Within r2SCAN meta-GGA, an O atom (bonded to 1 Ga and 2 Zn at 1.82 to 1.93 Å) in glassy InGaZnO4 (undefected host, quenched structure no. 1) (remark: such values missed their lab check; a learned potential made the glass) is found to have a quadrupole coupling C_Q of ¹⁷O of 4.93 MHz and a field-gradient asymmetry η of 0.16.